Calculated properties

HSE06 run on MgGeWN4 (R3) finished: theoretical band gap = 3.66 eV